- diffusion of Ge along the coincidence interface between Rh(111) and Ti-terminated TiN(111), 16:13 coincidence cell, rotation angle 13.9°, TiN strained by -0.4% and -0.4%: r2SCAN (remark: this method missed its lab check; an idealized interface; metastable, as the host can rebuild around the defect) Ge–V pair migration energy along [-101] (Rh sites) 1.53 eV, Ge–V pair migration energy along [1-21] (Rh sites) 1.53 eV
- cubic hafnium carbide (Fm-3m), solute Si atoms, rich limits from the elemental reference phases or the onset of spontaneous vacancy formation, neglecting secondary compound phases: RPBE on r²SCAN geometries (remark: not checked against measurements) Hf-rich equilibrium activation enthalpy of interstitial diffusion, with its most stable site as the zero of energy 5.84 eV, C-rich equilibrium activation enthalpy of interstitial diffusion, with its most stable site as the zero of energy 4.72 eV
- free-standing (111) slab of polar orthorhombic (Pca21) HfO2 with 10 cation layers, 4 adsorbed H2O per face in a 45 Å² cell, negative face given 1 H⁺ taken from the positive face, polar direction c: r²SCAN+rVV10 (remark: not checked against measurements; some molecules are loosely bound and turn easily; sensitive to the arrangement of H; the k-mesh can miss a band edge) electron affinity from the bulk CBM at the positive polar surface 1.42 eV, EA (bulk band edge, negative polar face) 0.10 eV
- Co substituting for Al at the Σ5 (210)[001] symmetric tilt grain boundary in NiAl with the CsCl structure, solute on the Al site 3.5 Å away from the interface plane, boundary area of 0.73 nm² per solute atom: r2SCAN (remark: not checked against measurements) energy of the segregated solute minus that of the solute on a substitutional site in bulk NiAl -0.04 eV
- a-GaZnO (Ga:Zn = 5:1), Ga atom (bonded to 4 O at 1.82 to 1.88 Å) (the lower in coupling of 2 such), non-defective cell, melt-quench realization 5: LAK on r²SCAN geometries (remark: such values missed their lab check; a learned potential made the glass) ⁷¹Ga quadrupolar coupling constant C_Q -8.8 MHz
- alpha-Al2O3 (R-3c), Hf on Al's site next to a vacancy of Al, charge -1, spin 1/2, about C1 symmetry, nucleus: Hf with 6 O at 1.89 to 2.23 Å, part of the defect, 7.06 Å from the atom with the most spin: HSE06 site spin magnetisation (Voronoi-cell integration) 0.000 electrons
- oxygen adatom on chlorine-precovered iridium (111) (7.8 × 10¹⁴ Cl atoms/cm²), surface cell area 1.03 nm²: RPBE//rev-vdW-DF2 (remark: the same calculation in rev-vdW-DF2 missed its lab check on clean surfaces; the layer rearranges into a higher form than its reference, and a lower one may exist; the search may have missed a lower arrangement of the layer) ΔE_form (ref. H2O(g) and H2(g)) 1.93 eV, change in adsorption energy relative to the clean surface (positive = weaker binding) 1.09 eV
- wurtzite aluminum nitride, Au on the Al site, charge +1, spin 3/2, about C3v symmetry, nucleus: N with 3 Al at 1.89 to 1.91 Å and 1 Au at 2.11 Å, 2.11 Å from the atom with the most spin, mean of 3 alike: PBEsol on HSE06 geometries isotropic ¹⁴N hfcc 4.35 MHz, axial part b of the ¹⁴N hyperfine interaction (A∥ = a_iso + 2b) 4.72 MHz, quadrupolar coupling constant C_Q for nitrogen-14 3.62 MHz, site spin magnetisation (Voronoi-cell integration) 0.410 electrons
- alpha-quartz silica, interstitial Cu adjacent to Al on the Si site, charge +1, C1 symmetry, local vibrational mode: the 2nd highest of 2, mostly of atoms other than the defect's Al, in a phonon gap: HSE06 at r²SCAN's lattice (remark: its lab check passed, but had no case like this; may lie within the host's longitudinal optical band) harmonic wavenumber 915 1/cm
- tetragonal niobium trialuminide (I4/mmm), Co on the Al site, most favorable crystallographically distinct site, rich conditions limited only by the pure elements or spontaneous vacancies, no other intermetallics or compounds included: r2SCAN (remark: not checked against measurements) defect formation energy of dissolved Co, Nb-rich chemical potentials, bulk Co reference 0.47 eV, defect formation energy of dissolved Co, Al-rich chemical potentials, bulk Co reference 1.11 eV
- cubic trinickel silicide (Pm-3m), Ti on the Ni site: optB86b-vdW on r²SCAN geometries (remark: not checked against measurements) solution energy of Ti relative to bulk Ti and bulk Ni -0.15 eV
- the aqueous cleavage of the Hf-O bond of Hf(OH)2F-OHf(OH)3 (a cluster model of HfO2) by H2O2 (keeping its O-O bond), 3 further explicit waters, etchant at 1 mol/L, a path on which the metal first binds the new group: r²SCAN-D4/SMD//B3LYP-D4 (remark: this method missed its lab check; includes the metal's uptake of water; the metal may hold too few waters; forms with a further bridge, which can be much lower, were left out) reactant-complex free energy at 25 °C, referenced to the free reactants -91.3 kJ mol⁻¹, free energy of the Hf–O bond-forming transition state TS1 relative to the isolated reactants at 25 °C -77.7 kJ mol⁻¹, Gibbs free energy of the first intermediate (bond intact, new non-water ligand on the metal) relative to the separated reactants at 25 °C -113.7 kJ mol⁻¹, G(TS2) − G(separated reactants) for H transfer at 25 °C -113.1 kJ mol⁻¹, G(INT2) − G(separated reactants) at 25 °C (bond intact, new non-aqua ligand on the metal) -134.9 kJ mol⁻¹, ΔG‡ for H transfer via TS3 measured from the separated reactants at 25 °C -120.5 kJ mol⁻¹
- otherwise adsorbate-free Si(001)(2×1), band of the C-H stretch of CH bonded to three Si (one mode per cell) at the reacting site before the step Cl* + H* → HCl(g) (at the two atoms of one dimer (Si-Cl and C-H)), cell area 2.4 nm²: r²SCAN+rVV10 (remark: not checked against measurements) infrared band strength per cell for out-of-plane polarisation 0.1 km/mol
- dissociation step Rh(CH2CHCH2)(CO)2(ad) → Rh(CO)2(ad) + CH2CHCH2(ad) on Rh(111) precovered with 2.0 × 10¹⁴ CH2CHCH2/cm², surface cell area 1.01 nm²: harmonic transition-state theory on r²SCAN+rVV10//rev-vdW-DF2 (remark: the same calculation in rev-vdW-DF2 missed its lab check on clean surfaces' barriers; the layer rearranges into a higher form than its reference, and a lower one may exist; DFT didn't follow the whole path; the slab's lower magnetic state isn't used; may be too fast, as any rise to the separated fragments isn't counted) log10 of the forward rate constant in s⁻¹ at 200 °C 2.7, log10 of the forward rate constant in s⁻¹ at 300 °C 4.4, log10 of the forward rate constant in s⁻¹ at 400 °C 5.6, log10(reaction probability per collision from the gas) at 300 °C, site blocking by the layer ignored 0.0
- surface step SiH3CH3* → CH3* + SiH3* on Si-terminated tetragonal MoSi2(112) with a preadsorbed Cl coverage of 8.1 nm⁻², surface cell area 1.24 nm²: harmonic transition-state theory on optB88-vdW//rev-vdW-DF2 (remark: the same calculation in rev-vdW-DF2 missed its lab check on clean surfaces' barriers; the surface itself rearranges; the layer has a lower arrangement that the search missed; the layer rearranges into a higher form than its reference, and a lower one may exist; may include a further rebuilding of the surface) log10 of the forward rate constant in s⁻¹ at 200 °C -17.6, log10 of the forward rate constant in s⁻¹ at 300 °C -12.6, log10 of the forward rate constant in s⁻¹ at 400 °C -9.1
- coherent epitaxial Si0.5Ge0.5 film on Si(001), Ge atom (bonded to 3 Si at 2.41 to 2.65 Å and 1 Ge at 2.45 Å; 2.1 Å from the defect's centre; 0.9 Å into the Si0.5Ge0.5 from the interface) at a Ge vacancy (charge -2; 2.1 Å into the Si0.5Ge0.5 from the interface) in a stack: HSE06 ΔSCF (remark: atoms' shifts narrowly missed their lab check; one small model of the interface) Ge 2p CLS vs. the same atom with the defect absent -0.88 eV